hexagonal CeAgGe (P6₃mc) was studied in mBEEF, where its net magnetization equals 0.34 μ_B/atom.
Within HSE06 hybrid DFT, rhombohedral La₂CoRhO₆(11-20) surface (R-3) (8.4 Å film) is found to have a net magnetization of 0.40 μ_B/atom.
Within v2-sregTM, orthorhombic RhCo₃Ir₅ (Imm2) is found to have a net magnetization of 0.46 μ_B/atom.
Within r2SCAN+SOC, monoclinic MnFeB₈ (P2/m) is found to have a net magnetization of 0.05 μ_B/atom.